Computed values

## zinc tungstate (P2/c), (001)-oriented surface, d_slab = 7.5 Å
PBE results
surface energy: 0.9 J/m²